## Ge$_{7}$Si (space group #6)
r²SCAN results
calculated maximum gap around the Fermi energy: 0.217 eV
calculated energy of the lowest unoccupied state relative to the highest occupied state: 0.217 eV

## CaGeN$_{4}$SiZn (space group #82)
PBEsol results
ρ: 4.593 g/cm^3
average nearest-neighbor distance: 1.888 Å
length of lattice vector a: 4.854 Å
unit-cell edge length c: 8.047 Å
mean interatomic distance between silicon and its 4 nearest neighbouring atoms: 1.766 Å
mean interatomic distance between germanium and its 4 nearest neighbouring atoms: 1.853 Å

## CuV$_{3}$ (space group #65), (0 1 0) slab, d$_{slab}$ = 7.8 Å
HISS results
remark: doubtful: it includes the strain energy of another functional's geometry
surface energy σ: 2.44 J/m2

## NbS$_{8}$Se$_{2}$W$_{4}$ (space group #8), two-dimensional crystal, 2 monolayers
HSE06 results
calculated energy band gap: 0.00 eV

## S$_{3}$Ti (space group #11), Co$_{\mathrm{Ti}}$, 25% Co substitution
LDA results
net μ$_{spin}$ per cell: 0.999 μB
largest atomic spin magnetic moment: 0.612 μB

## Ag$_{2}$In$_{2}$Sn (space group #127), (1 0 1) slab, d$_{slab}$ = 7.6 Å
HSE06 results
vacuum work function: 4.04 eV

## CuLa$_{2}$NiSi$_{4}$ (space group #38)
r²SCAN results
length of lattice vector a: 4.110 Å
unit-cell parameter b: 4.251 Å
unit-cell edge length c: 16.78 Å

## Ga$_{2}$Pt$_{2}$Zn (space group #164)
r²SCAN results
length of lattice vector a: 4.242 Å
unit-cell edge length c: 5.184 Å

## CaTe$_{3}$Y$_{2}$ (space group #71), (0 1 0) slab, d$_{slab}$ = 9.2 Å
r²SCAN results
D(E) averaged from about 0.2 eV below to about 0.2 eV above E$_{F}$: 0.484 states/eV per atom

## SrGaSiH (space group P3m1), Ge substituting for Ga, 1 in 9
LDA results
remark: doubtful: it includes the strain energy of another functional's geometry
substitution energy E$_{sub}$: 0.77 eV

## Co$_{2}$Ti$_{2}$Y (space group #139), Cu$_{\mathrm{Co}}$, substitution level 1/10
r2SCAN+rVV10 results
D(E) averaged from about 0.4 eV below to about 0.4 eV above E$_{F}$: 0.744 states/eV per atom

## Co$_{2}$IrNi (space group #187), (11$\bar{2}$0) slab, d$_{slab}$ = 5.2 Å
PBEsol+DMFT results
highest long-lived on-site d-electron moment in the paramagnetic (PM) phase: 1.638 μB
largest instantaneous d-shell magnetic moment: 1.908 μB
m*/m$_{band}$: 4.439

## Hf$_{5}$Ru$_{6}$Zr (space group #65), (0 1 0) slab, d$_{slab}$ = 20.5 Å
PBEsol results
surface energy σ: 2.54 J/m2

## BiSe$_{4}$Te (space group #2), two-dimensional crystal, 2 monolayers
HSE06+D3(BJ) results
vacuum work function: 6.03 eV

## PtPd3Ga4 (space group R3), In substituting for Pd, 1 in 12
PBEsol results
D(E) averaged from about 0.4 eV below to about 0.4 eV above E$_{F}$: 0.203 states/eV per atom

## Sc2NO (space group C2/c), (110) surface, 9.5 Å film
HSE06 results
vacuum work function: 3.29 eV

## In$_{6}$Ti$_{5}$ (space group #71), (0 0 1) slab, d$_{slab}$ = 19.8 Å
WC results
remark: doubtful: it includes the strain energy of another functional's geometry
surface energy σ: 1.47 J/m2

## NbSi$_{8}$W$_{3}$ (space group #123), Sb$_{\mathrm{Si}}$ (site 4 of 4), substitution level 1/32
HISS results
D(E) averaged from about 0.4 eV below to about 0.4 eV above E$_{F}$: 0.141 states/eV per atom

## Co$_{2}$CuVZr$_{2}$ (space group #12)
HSE12s results
elastic Debye temperature θ$_{D}$: 417.0 K

## Cr2C (space group R-3m), (11-20) surface, 4.1 Å film
r²SCAN results
vacuum work function: 4.06 eV

## IrRh$_{2}$Sc$_{3}$Sn$_{3}$ (space group #189), (10$\bar{1}$0) slab, d$_{slab}$ = 6.4 Å
r2SCAN+SOC results
vacuum work function: 3.92 eV

## CsLaPbF6 (space group P321)
B3LYP results
calculated energy band gap: 6.65 eV

## α-As$_{2}$Se$_{3}$, Sb$_{\mathrm{Se}}$ (site 2 of 3), substitution level 1/24
rVV10 results
net μ$_{spin}$ per cell: 1 μB
largest atomic spin magnetic moment: 0.286 μB

## Sb$_{2}$Se$_{2}$Te (space group #166), Br$_{\mathrm{Te}}$, substitution level 1/7
HSE06+D3(BJ) results
remark: doubtful: it includes the strain energy of another functional's geometry
substitution energy E$_{sub}$: -0.15 eV